Simulation summary

With HSE06+SOC, we obtain for electrons in NaLiSi2O5·2H2O (space group C2/c) a Seebeck coefficient S at T = 900 K and doping concentration 1e+18 cm⁻³ of -552 uV/K, a Seebeck coefficient S at T = 900 K and doping concentration 1e+19 cm⁻³ of -355 uV/K and a Seebeck coefficient S at T = 900 K and doping concentration 1e+20 cm⁻³ of -170 uV/K. Calculations on α-NaAlO₂ (absolute temperature 300 K) with r2SCAN meta-GGA yield a median free path of the heat carriers of 14 nm, a v_median of heat-carrying phonons of 4.9 km/s and a median lifetime of heat-carrying phonons of 3.4 ps. Calculations on SnO(SeO₃) (space group #46) with r2SCAN meta-GGA yield an average on-site harmonic force constant for tin of 399 N/m, an average on-site harmonic force constant for selenium of 539 N/m and an average on-site harmonic force constant for oxygen of 242 N/m. With r2SCAN+U and HSE06, we obtain for Ba₂Cu₂VF₁₂ (space group #2) a static dielectric constant κ of 10.